In in I4/mmm, (001) surface, 11.6 Å film
functional: PBE
mean nearest-neighbour distance: 3.392 angstrom
height difference between the highest and lowest nuclei in the film: 9.460 angstrom

CsRbSiBrI5 (010) in Imm2, #44, 4.0 Å film
functional: PBEsol
mean nearest-neighbour distance: 2.839 angstrom
height difference between the highest and lowest nuclei in the film: 3.833 angstrom
min. internuclear distance: 2.410 angstrom

scandium chromium carbide (ScCrC2) in P63/mmc, #194, (11-20)-oriented surface, 8.1 Å film
functional: PBE
remark: doubtful
mean nearest-neighbour distance: 1.856 angstrom
height difference between the highest and lowest nuclei in the film: 6.443 angstrom
min. internuclear distance: 1.444 angstrom

MgCd4S4Te (100) in I-4m2, #119, 8.6 Å film
functional: PBE
mean nearest-neighbour distance: 2.523 angstrom
height difference between the highest and lowest nuclei in the film: 7.219 angstrom
min. internuclear distance: 2.417 angstrom

lithium indate (100) in I41/amd, #141, 8.7 Å film
functional: PBEsol
mean nearest-neighbour distance: 2.131 angstrom
height difference between the highest and lowest nuclei in the film: 6.705 angstrom
min. internuclear distance: 2.103 angstrom

strontium zirconium titanium oxide (Sr2ZrTiO6) in I4/m, #87, (100)-oriented surface, 11.4 Å film
functional: PBE
mean nearest-neighbour distance: 2.059 angstrom
height difference between the highest and lowest nuclei in the film: 10.53 angstrom
min. internuclear distance: 1.778 angstrom

TaN, (11-20) film, about 10 Å thick, with Mo for the outermost Ta
functional: PBE
mean nearest-neighbour distance: 2.163 angstrom
out-of-plane distance between the outermost atoms: 8.533 angstrom
dNN between a substituted site and the rest of the film: 2.046 angstrom

Pb3Se2Te (010) in C2/c, #15, 6.6 Å film
functional: r2SCAN
mean nearest-neighbour distance: 3.038 angstrom
height difference between the highest and lowest nuclei in the film: 4.635 angstrom
min. internuclear distance: 2.994 angstrom

Sn3SeTe2 (11-20) in P-3m1, #164, 8.7 Å film
functional: PBEsol
mean nearest-neighbour distance: 2.862 angstrom
height difference between the highest and lowest nuclei in the film: 6.739 angstrom
min. internuclear distance: 2.758 angstrom

Cd2AsCl (11-20) in P3m1, #156, 9.0 Å film
functional: PBE
mean nearest-neighbour distance: 2.592 angstrom
height difference between the highest and lowest nuclei in the film: 7.859 angstrom
min. internuclear distance: 2.542 angstrom

hafnium tantalum nitride (HfTaN2) in P-6m2, #187, (11-20)-oriented surface, 6.0 Å film
functional: r2SCAN
mean nearest-neighbour distance: 2.087 angstrom
height difference between the highest and lowest nuclei in the film: 4.484 angstrom
min. internuclear distance: 1.989 angstrom

ordered Ga0.5Al0.5N (11-20) in P3m1, #156, 4.8 Å film
functional: PBE
mean nearest-neighbour distance: 1.854 angstrom
height difference between the highest and lowest nuclei in the film: 3.274 angstrom
min. internuclear distance: 1.808 angstrom